Computed values

CaMgGeO4 (space group Pnma) by r2SCAN meta-GGA (remark: without LO-TO splitting) → maximum zone-center phonon frequency (no LO-TO splitting) 778 cm⁻¹
BaSr2As4 (space group Fdd2, no. 43) by r2SCAN+rVV10 (remark: without LO-TO splitting) → maximum zone-center phonon frequency (no LO-TO splitting) 239 cm⁻¹
Ba2B2O5 (space group P21/c, no. 14) by r2SCAN meta-GGA (remark: without LO-TO splitting) → maximum zone-center phonon frequency (no LO-TO splitting) 1363 cm⁻¹
Fe14O15 (space group P-1) by r2SCAN+U (remark: without LO-TO splitting) → maximum zone-center phonon frequency (no LO-TO splitting) 541 cm⁻¹
C4H12N2S2Zn (space group C2/c, no. 15) by r2SCAN+rVV10 (remark: without LO-TO splitting) → maximum zone-center phonon frequency (no LO-TO splitting) 3385 cm⁻¹
AlW3O8 (space group P-1, no. 2) by r2SCAN+U (remark: without LO-TO splitting) → maximum zone-center phonon frequency (no LO-TO splitting) 842 cm⁻¹
Tb2Ru2O7 pyrochlore by r2SCAN meta-GGA (remark: without LO-TO splitting) → maximum zone-center phonon frequency (no LO-TO splitting) 691 cm⁻¹
MgGa2TeO6 (space group C2/c) by r2SCAN meta-GGA (remark: without LO-TO splitting) → maximum zone-center phonon frequency (no LO-TO splitting) 778 cm⁻¹
K2Ca2(CO3)3 (space group R3, no. 146) by r2SCAN meta-GGA (remark: without LO-TO splitting) → maximum zone-center phonon frequency (no LO-TO splitting) 1496 cm⁻¹
CaFe2O4-type BaDy2O4 by r2SCAN meta-GGA (remark: without LO-TO splitting) → maximum zone-center phonon frequency (no LO-TO splitting) 578 cm⁻¹
MgBeTe2 (space group Pmn21, no. 31) by r2SCAN+rVV10 (remark: without LO-TO splitting) → maximum zone-center phonon frequency (no LO-TO splitting) 474 cm⁻¹
Bi2OS2 (space group Cmc21, no. 36) by r2SCAN meta-GGA (remark: without LO-TO splitting) → maximum zone-center phonon frequency (no LO-TO splitting) 466 cm⁻¹
BeIn2Se4 (space group I-42m, no. 121) by r2SCAN+rVV10 (remark: without LO-TO splitting) → maximum zone-center phonon frequency (no LO-TO splitting) 480 cm⁻¹
ZnNiFeF6 (space group P42nm, no. 102) by r2SCAN+U (remark: without LO-TO splitting) → maximum zone-center phonon frequency (no LO-TO splitting) 520 cm⁻¹
Ba2CrO3F (space group P4/nmm) by r2SCAN+U (remark: without LO-TO splitting) → maximum zone-center phonon frequency (no LO-TO splitting) 609 cm⁻¹
LaVF5 (space group C2/c, no. 15) by r2SCAN+U (remark: without LO-TO splitting) → maximum zone-center phonon frequency (no LO-TO splitting) 511 cm⁻¹
LaAgSe2 (space group P21/c, no. 14) by r2SCAN+rVV10 (remark: without LO-TO splitting) → maximum zone-center phonon frequency (no LO-TO splitting) 190 cm⁻¹
CuAlOTe (space group P4/nmm) by r2SCAN meta-GGA (remark: has imaginary modes; without LO-TO splitting) → maximum zone-center phonon frequency (no LO-TO splitting) 610 cm⁻¹
Nd2MoO4(SeO3)2 (space group P-1, no. 2) by r2SCAN meta-GGA (remark: without LO-TO splitting) → maximum zone-center phonon frequency (no LO-TO splitting) 936 cm⁻¹
Y3MgAlS7 (space group P63, no. 173) by r2SCAN meta-GGA (remark: without LO-TO splitting) → maximum zone-center phonon frequency (no LO-TO splitting) 479 cm⁻¹
β-LiRhO2 by r2SCAN meta-GGA (remark: without LO-TO splitting) → maximum zone-center phonon frequency (no LO-TO splitting) 538 cm⁻¹
BiIrO4 (space group P21/c, no. 14) by r2SCAN meta-GGA (remark: without LO-TO splitting) → maximum zone-center phonon frequency (no LO-TO splitting) 674 cm⁻¹
CdSiAsP (space group Cc, no. 9) by r2SCAN meta-GGA (remark: without LO-TO splitting) → maximum zone-center phonon frequency (no LO-TO splitting) 470 cm⁻¹
SrLaAuSeS2 (space group Cmcm, no. 63) by r2SCAN+rVV10 (remark: without LO-TO splitting) → maximum zone-center phonon frequency (no LO-TO splitting) 268 cm⁻¹